Simulation summary

beta-Ga2O3 [#12], (N_{O}–Zn_{Ga}) defect complex, charge +2, at a 4-fold site of Ga and a 3-fold site of O, C1 symmetry by DFT-r2SCAN → bond length N-O (at the defect) 1.275 Å, net spin moment 2 μB
cubic Y2O3, (Ca_{Y}–N_{O}) defect complex, charge +1, C1 symmetry by HSE06 at r2SCAN's lattice → bond length N-O (at the defect) 1.379 Å